Simulation summary

formula & space group & system & method & remark & result & measured \\
\hline
SnSi3 & P-4m2 & - & DFT (PBEsol) & - & computed E_gap (HOMO-LUMO) 0.129 eV; computed width of the largest electronic gap close to EF 0.227 eV & - \\
MgZnO2(11-20) surface & R3m & 8.2 Å thick film & DFT (PBEsol) & - & EA 3.8 eV & - \\
Sn2Re2AsS7 & Cm & intermediate defect pair & DFT-LDA & doubtful: it includes the strain energy of another functional's geometry & pair interaction energy (negative = attractive) 0.152 eV & - \\
WCr2P3 & P-6m2 & (11-20) surface, 9.3 Å film & r2SCAN meta-GGA & doubtful & surface energy σ 2.6 J/m2 & - \\
WC-type MoP(11-20) surface & - & 8.0 Å thick film & DFT (PBEsol) & - & electronic density of states near the Fermi level (within about 0.2 eV) 0.923 states/eV per atom & - \\
Cd2STe(11-20) surface & P3m1 & 8.7 Å thick film & DFT (PBEsol) & - & surface energy σ 0.2 J/m2 & - \\
In6Al(100) surface & C2/m & 11.7 Å thick film & r2SCAN+D3(BJ)-ATM & - & vacuum work function 4.0 eV & - \\
Cu(110) surface & Fm-3m & 3.8 Å thick film & LDA (VWN) & doubtful: it includes the strain energy of another functional's geometry & surface energy σ 2.1 J/m2 & Cu (Fm-3m): mean surface energy = 1.67 J/m² \\
SnCuO2 & P4mm & isolated sheet, 2 ML & DFT-LDA & - & total DOS at the Fermi energy 0.288 states/eV per atom & - \\
Ru2PtNi2Al5(110) surface & P4/mmm & 8.5 Å thick film & r2SCAN+rVV10 & - & electronic density of states near the Fermi level (within about 0.2 eV) 0.436 states/eV per atom & - \\
Al2PSb & R3m & (11-20) surface, 10.3 Å film & HSE06 hybrid DFT & - & E_vac − E_VBM 5.4 eV & - \\
Li2SbAsO6 & R3 & - & r2SCAN meta-GGA & doubtful & mh* (harmonic average over directions) 3.146 m0 & - \\
Zr2GaBi(010) surface & Amm2 & 3.9 Å thick film & DFT (PBE) & doubtful: it includes the strain energy of another functional's geometry & surface energy σ 1.3 J/m2 & - \\
orthorhombic PdS2 & Pbca & - & DFT-LDA & - & electronic density of states near the Fermi level (within about 0.4 eV) 0.224 states/eV per atom & - \\
CdO & Fm-3m & (110) surface, 6.7 Å film & revPBE & - & vacuum work function 4.8 eV & - \\
NbW2 & I4/mmm & (100) surface, 6.4 Å film & DFT (PBE) & - & electronic density of states near the Fermi level (within about 0.2 eV) 0.928 states/eV per atom & - \\